Ti₂NbN₃ (P-3m1), (0001) plane strained biaxially by +1.6% | PBEsol | density of states within about 0.2 eV of the Fermi level: 0.440 states/eV per atom | energy relative to the unstrained cell: 7.832 meV/atom | mean in-plane stress, positive in tension: 8.031 GPa
RhPt₂Pd₂Au₃ (P2/m), (001) plane strained biaxially by -3% | LDA (remark: doubtful) | density of states within about 0.2 eV of the Fermi level: 1.229 states/eV per atom | largest spin moment on one atom: 0.000 μB
LaYGa2S6 (P4/mmm) | PBE | density of states within about 0.2 eV of the Fermi level: 0.222 states/eV per atom
ZrVSiGe (Pmm2), (001) plane strained biaxially by +2.4% | vdW-DF-cx | density of states within about 0.2 eV of the Fermi level: 0.862 states/eV per atom | energy relative to the unstrained cell: 13.53 meV/atom | mean in-plane stress, positive in tension: 5.208 GPa
Mn₂Fe₂N (Pmma), +1.5% axial strain in the [010] direction | PBEsol (remark: doubtful) | density of states within about 0.2 eV of the Fermi level: 1.016 states/eV per atom | spin polarisation near the Fermi level: 19.37 % | largest spin moment on one atom: 2.613 μB | energy relative to the unstrained cell: 2.718 meV/atom | uniaxial stress, positive in tension: 5.602 GPa
Ni₂AuSn (Cmcm) | PBE | density of states within about 0.2 eV of the Fermi level: 0.529 states/eV per atom
Ti₂WGe₆ (C222), (001) plane strained biaxially by +3% | r2SCAN | density of states within about 0.2 eV of the Fermi level: 0.297 states/eV per atom | energy relative to the unstrained cell: 24.16 meV/atom | mean in-plane stress, positive in tension: 7.918 GPa
Zr₄Cu₄HgGe (Cmmm), (010) plane strained biaxially by +1% | rVV10 | density of states within about 0.2 eV of the Fermi level: 0.803 states/eV per atom
CrMoN₂ (P-3m1) | PBEsol | density of states within about 0.2 eV of the Fermi level: 0.650 states/eV per atom | mean Fermi velocity: 4.524 10⁵ m/s
Sr₂TiMnO₆ (P4/mmm), +3% [110]/[001] shear strain | LDA (remark: not the ground state; doubtful) | density of states within about 0.2 eV of the Fermi level: 0.115 states/eV per atom | spin polarisation near the Fermi level: 87.63 %
rhombohedral elemental antimony, -1.2% axial strain in the [0001] direction | PBEsol (remark: doubtful: the k-mesh, or the interpolation on it, may be too coarse) | density of states within about 0.2 eV of the Fermi level: 0.074 states/eV per atom
SnSb (tin antimonide) (P6/mmm), at 1.5 gigapascals | r2SCAN | density of states within about 0.2 eV of the Fermi level: 0.480 states/eV per atom | mean Fermi velocity: 14.19 10⁵ m/s
Ti2IrCo2Al (Amm2), +0.75% biaxial strain in the (100) plane | vdW-DF-cx | density of states within about 0.2 eV of the Fermi level: 0.765 states/eV per atom | energy relative to the unstrained cell: 0.990 meV/atom | mean in-plane stress, positive in tension: 1.669 GPa
InGaPSb (R3m) | r2SCAN | density of states within about 0.2 eV of the Fermi level: 0.114 states/eV per atom
Zr₂NbRu₃Si₃ (Amm2) | PBEsol | density of states within about 0.2 eV of the Fermi level: 0.602 states/eV per atom
Nb₄CN₃ (Pm) | PBE | density of states within about 0.2 eV of the Fermi level: 0.452 states/eV per atom
CdIn2SnO6 (P-6m2), on the lattice of CdIn2GeO6 | r²SCAN+D3(BJ) | density of states within about 0.2 eV of the Fermi level: 0.103 states/eV per atom
GaAlNAs (R3m), -1% axial strain in the [0001] direction | PBE | density of states within about 0.2 eV of the Fermi level: 0.143 states/eV per atom | energy relative to the unstrained cell: 1.054 meV/atom | uniaxial stress, positive in tension: -1.855 GPa
BiSbN2Cl2 (Cmmm), at 4.5 GPa | rSCAN | density of states within about 0.2 eV of the Fermi level: 0.222 states/eV per atom
SnSi₂CGe₂ (I-4m2), (001) plane strained biaxially by -1.6% | r2SCAN (remark: doubtful) | density of states within about 0.2 eV of the Fermi level: 0.263 states/eV per atom | energy relative to the unstrained cell: 4.646 meV/atom
FeSi (P213), on the lattice of RuSi | LDA | density of states within about 0.2 eV of the Fermi level: 1.090 states/eV per atom | spin polarisation near the Fermi level: -45.00 % | largest spin moment on one atom: 0.984 μB
VTaSiN (R3m), at 1.5 gigapascals | LDA | density of states within about 0.2 eV of the Fermi level: 0.889 states/eV per atom | mean Fermi velocity: 3.070 10⁵ m/s
LaFeO3 (R-3c) | WC | density of states within about 0.2 eV of the Fermi level: 0.510 states/eV per atom | spin polarisation near the Fermi level: -65.69 % | largest spin moment on one atom: 2.483 μB; vs observed: LaFeO3 (Pnma): ordered moment 4.6 μB (for Fe)
GaGeSiO₆ (P2) | LAK | density of states within about 0.2 eV of the Fermi level: 0.871 states/eV per atom
AuCuSbBi (P3m1) | WC | density of states within about 0.2 eV of the Fermi level: 0.391 states/eV per atom
rock-salt tantalum(IV) carbide | MS2 | density of states within about 0.2 eV of the Fermi level: 0.303 states/eV per atom | mean Fermi velocity: 10.01 10⁵ m/s | shear modulus (Hill average): 231.4 GPa | Young's modulus (Hill average): 568.4 GPa | elastic constant C11: 785.8 GPa | elastic constant C12: 129.9 GPa; vs observed: shear modulus 220 GPa (B1, 300 K), Young's modulus 560 GPa, C11 550 GPa (B1, single crystal, neutron data), C12 150 GPa (B1, single crystal, neutron data)
LaLuNi₂O₆ (Imm2), spin-restricted | SCAN | density of states within about 0.2 eV of the Fermi level: 0.335 states/eV per atom
W2CrN3 (P-6m2) | r2SCAN (remark: not the ground state) | density of states within about 0.2 eV of the Fermi level: 0.524 states/eV per atom | spin polarisation near the Fermi level: 56.29 % | largest spin moment on one atom: 2.446 μB
TaNbRu₅Co (Pmm2) | PBE | density of states within about 0.2 eV of the Fermi level: 1.153 states/eV per atom | spin polarisation near the Fermi level: -7.01 % | largest spin moment on one atom: 0.309 μB
Mo₃IrPt₂Si₃ (P3m1) | rSCAN | density of states within about 0.2 eV of the Fermi level: 0.388 states/eV per atom
RuCoNiSi₆ (P3m1), (0001) biaxial strain, ε∥ = +3%, ε⊥ = 0 | PBE | density of states within about 0.2 eV of the Fermi level: 0.389 states/eV per atom
SrSn₂ (P6/mmm), in the SrGa₂ lattice | SCAN | density of states within about 0.2 eV of the Fermi level: 0.504 states/eV per atom